Calculated properties

1. Li16Ni4CrO4(PO4)7 (P1): r2SCAN+U volume 10.8 Å³ per atom